Simulation summary

HSE06 predicts that tetragonal Sn<sub>3</sub>TiO<sub>8</sub> (I-42m) has a calculated direct band gap of 3.646 eV.